compound	system	theory	remark	isotropic hyperfine parameter a(¹¹¹Cd) [MHz]	¹¹¹Cd dipolar hyperfine constant A_dip (A∥ = A_iso + 2A_dip) [MHz]
cubic diamond (carbon)	substitutional cadmium, charge -1, spin 1/2, about C3v symmetry, nucleus: Cd with 12 C at 1.90 to 2.60 Å, part of the defect, 1.94 Å from the atom with the most spin	PBEsol on HSE06 geometries	a mean over unlike nuclei or directions; the isotropic part lacks core polarization	108	-115
gallium monophosphide (GaP)	cadmium substituting for gallium adjacent to oxygen substituting for phosphorus, charge -1, spin 1/2, about C3v symmetry, nucleus: Cd with 1 O at 2.43 Å and 3 P at 2.52 Å, part of the defect, 3.49 Å from the atom with the most spin	r²SCAN on HSE06 geometries	this charge is never the stable one; probably depends on the cell's size; rough, as it's sensitive to the k-mesh; the isotropic part lacks core polarization	-217	-13.9